Computed values

Al1 Na1 Se4 Si1 [I-4], in the AgAlSiSe₄ lattice
functional: r2SCAN meta-GGA
calculated minimum vertical band gap: 3.274 eV

Ag-In compound AgIn₅ [P4/mmm]
functional: MACE-MPA-0 (machine-learned potential)
single-crystal elastic constant C44: 2.64 GPa
Poisson's ratio (Voigt–Reuss–Hill average): 0.440
polycrystalline P-wave velocity: 2.398 km/s
polycrystalline transverse sound velocity: 0.783 km/s
θD^el: 90.41 K

radium barium oxide (Ra₃BaO₄) [Cmmm], in the Ra₃SrO₄ lattice
functional: r2SCAN meta-GGA
remark: without LO-TO splitting
highest-frequency Γ mode without LO–TO splitting: 401 cm-1

Cd2 Pb3 S3 Se2 [Imm2], in the Cd₂Hg₃S₃Se₂ lattice
functional: GW (G₀W₀@r2SCAN)
calculated minimum vertical band gap: 0.879 eV